First-principles data

crystal & space group & system & method & result \\
\hline
orthorhombic BiLa$_{2}$AsO$_{4}$Te$_{2}$ & Amm2 & - & DFT-r2SCAN & orientationally averaged effective hole mass (harmonic average) 0.774 m₀ \\
monoclinic Ga$_{3}$Co$_{2}$Mg$_{2}$ & C2/m & -1% (001) biaxial strain & PET-OMat-S (machine-learned potential) & cell volume per atom 16 Å³/atom \\
Y4PdCu2Zn & R-3m & - & optB86b-vdW & theoretical bandgap 0.0 eV \\
tetragonal Au$_{2}$Ag$_{5}$ & I4/mmm & -2% (100) biaxial strain & DFT-r2SCAN & average in-plane normal stress (+ tensile, − compressive) -3.811 GPa \\